Simulation summary

Task: estimate the r²SCAN result for the complex formed by an As dopant on a N site and H in an interstitial position (As<sub>N</sub>–H<sub>i</sub>) in GaN (gallium(III) nitride) (Cs-symmetric defect, net charge -1).
Answer: bond length H-Ga (the shortest at the defect) 1.615 Å and net spin moment 0 μB

Task: estimate the r²SCAN result for the complex formed by a Ga dopant on an Al site and H in an interstitial position (Ga<sub>Al</sub>–H<sub>i</sub>) in α-aluminum oxide [R-3c] (C3 geometry, q = -1).
Answer: bond length H-Ga (at the defect) 1.582 Å and net spin moment 0 μB